Task: estimate the ωB97X-D3(BJ) result for gaseous SnCl3I⁺ (doublet, cation of: trichloroiodotin).
Answer: integrated spin density on the I atom (Hirshfeld partitioning) 0.95